{"compound": "bilayer of GaSe-type Ga2SSe (Se-Ga-Ga-S from the bottom) on SnS2 in AbC CbbC stacking", "system": "sites labeled bottom to top, uppercase for anions and lowercase for cations, strained to the same lattice parameter", "method": "HSE06-D3(BJ) on r²SCAN+rVV10 geometries", "remark": "not checked against measurements", "Δφ (electrostatic potential in vacuum, above minus below) [mV]": -217.0}
{"compound": "bilayer van der Waals heterostructure of MgCl2 on HfS2 in the antiparallel AbC AcB configuration", "system": "sites labeled bottom to top, uppercase for anions and lowercase for cations, strained to the same lattice parameter", "method": "HSE06-D3(BJ) on r²SCAN+rVV10 geometries", "remark": "not checked against measurements", "Δφ (electrostatic potential in vacuum, above minus below) [mV]": 54.9}
{"compound": "bilayer of GaSe-type GaInS2 (S-In-Ga-S from the bottom) on SnS2 midway between AbC AccA and AbC BaaB stacking", "system": "sites labeled bottom to top, uppercase for anions and lowercase for cations, strained to the same lattice parameter", "method": "HSE06-D3(BJ) on r²SCAN+rVV10 geometries", "remark": "not checked against measurements", "Δφ (electrostatic potential in vacuum, above minus below) [mV]": 447.3}
{"compound": "a bilayer of PtSSe (S-Pt-Se from the bottom) on ZrS2 in AbC BcA stacking", "system": "sites lettered from the bottom, anions in capitals, strained to a common lattice", "method": "rev-vdW-DF2", "remark": "not checked against measurements", "Δφ (electrostatic potential in vacuum, above minus below) [mV]": 701.4, "rigid-layer shear mode frequency [1/cm]": 13.6, "wavenumber of the rigid-layer breathing mode [1/cm]": 33.8}
{"compound": "bilayer of GaSe-type Ga2SSe (Se-Ga-Ga-S from the bottom) on PtSe2 in AbC BccB stacking", "system": "sites labeled bottom to top, uppercase for anions and lowercase for cations, strained to the same lattice parameter", "method": "optB86b-vdW", "remark": "not checked against measurements", "Δφ (electrostatic potential in vacuum, above minus below) [mV]": -134.6, "rigid-layer shear mode frequency [1/cm]": 13.5, "wavenumber of the rigid-layer breathing mode [1/cm]": 26.9}